DFT results

crystal; case; functional; remark; result
CHC(O)O(ads) → CC(O)O(ads) + H(ads) on the Mo(321) surface; -; RPBE//rev-vdW-DF2; not checked against measurements; reaction energy (each species adsorbed separately) -0.47 eV
reaction CHCHCHCHCH* + O* → CHCHCHCHC* + OH* on the Ru(0001) surface; -; RPBE//rev-vdW-DF2; not checked against measurements; reaction energy (each species adsorbed separately) 0.20 eV
a-SiO2 (4.1 OH/nm²); reaction O-H* + HfCp2Cl2 → O-Hf(C5H5)Cl2* + CpH (HfCp2Cl2 = dichlorobis(cyclopentadienyl)hafnium), surface cell area 1.45 nm²; ωB97M-V//r²SCAN+rVV10; "not checked against measurements; includes a surface proton's move; one patch of a glass that a learned potential made; the slab has a lower form"; "reaction energy (from the separated reactants to the adsorbed products) -1.18 eV; reaction energy (from the separated reactants to the separated products) -0.78 eV; desorption energy of the gaseous product 0.40 eV"